DFT results

We ran r²SCAN on Ca2PaRh2 (C2/c, #15) and found that its wavelength of the dip in R(λ) is 530 nm and its R at the reflectance dip is 42 %.